Task: estimate the DFT-PBEsol result for substitutional Ti on the Cr site in tetragonal Cr$_2$B (on 1 of 16 sublattice sites).
Answer: electronic density of states near the Fermi level (within about 0.4 eV) 0.804 states/eV per atom

Q: What does r2SCAN+SOC give for Bi substituting for Ti (7-fold site) in Ti5Se4 (space group I4/m) (20% Bi)?
A: The electronic density of states near the Fermi level (within about 0.4 eV) is 0.705 states/eV per atom.